Simulation summary

crystal & space group & system & functional & remark & result \\
\hline
O2STm2 & P-3m1 & mobile holes (h⁺) & r2SCAN+SOC & - & maximum S²σ/τ at 300 K 11 ×10¹⁰ W/(m K² s); maximum S²σ/τ at 600 K 29 ×10¹⁰ W/(m K² s); maximum S²σ/τ at 900 K 44 ×10¹⁰ W/(m K² s) \\
Ag2F6Se & C2/m & mobile holes (h⁺) & r2SCAN+SOC & - & maximum S²σ/τ at 300 K 6.6 ×10¹⁰ W/(m K² s); maximum S²σ/τ at 600 K 18 ×10¹⁰ W/(m K² s); maximum S²σ/τ at 900 K 27 ×10¹⁰ W/(m K² s) \\
Ba3Bi2O8 (barium bismuth oxide) & R-3m & mobile electrons & r2SCAN+SOC & - & maximum S²σ/τ at 300 K 2.5 ×10¹⁰ W/(m K² s); maximum S²σ/τ at 600 K 6.7 ×10¹⁰ W/(m K² s); maximum S²σ/τ at 900 K 12 ×10¹⁰ W/(m K² s) \\
Nb2MoO8 (niobium molybdenum oxide) & P1 & mobile holes (h⁺) & r2SCAN+SOC & - & maximum S²σ/τ at 300 K 12 ×10¹⁰ W/(m K² s); maximum S²σ/τ at 600 K 27 ×10¹⁰ W/(m K² s); maximum S²σ/τ at 900 K 40 ×10¹⁰ W/(m K² s) \\
Cs2Te5 & Cmcm & holes & HSE06+SOC & - & (S²σ/τ)_max at T = 300 K subject to abs(S) ≥ 100 μV/K 3.2 ×10¹⁰ W/(m K² s) \\
HoRh3C (holmium rhodium carbide) & Pm-3m & mobile holes (h⁺) & HSE06 hybrid DFT & - & maximum S²σ/τ at 300 K 29 ×10¹⁰ W/(m K² s); maximum S²σ/τ at 600 K 120 ×10¹⁰ W/(m K² s); maximum S²σ/τ at 900 K 220 ×10¹⁰ W/(m K² s) \\
Ag2HgSe2SnTe2 & Fmm2 & mobile electrons & r2SCAN+SOC & The undoped crystal's own electrons and holes change the coefficient by 10 μV/K or more up to 10¹⁹ per cm³ at 300 K, up to 10¹⁹ at 600 K and up to 10²⁰ at 900 K, and the second set's often at heavier doping and lower temperature too. Those values hang on the overlap, and on giving electrons and holes the same relaxation time. r2SCAN can close a real gap. HSE06 gives these bands a gap of 0.12 eV & maximum S²σ/τ at 300 K 3.0 ×10¹⁰ W/(m K² s); maximum S²σ/τ at 600 K 10 ×10¹⁰ W/(m K² s); maximum S²σ/τ at 900 K 20 ×10¹⁰ W/(m K² s) \\
RhSiTe & P21/c & mobile holes (h⁺) & HSE06+SOC & - & maximum S²σ/τ at 300 K 26 ×10¹⁰ W/(m K² s); maximum S²σ/τ at 600 K 69 ×10¹⁰ W/(m K² s); maximum S²σ/τ at 900 K 100 ×10¹⁰ W/(m K² s) \\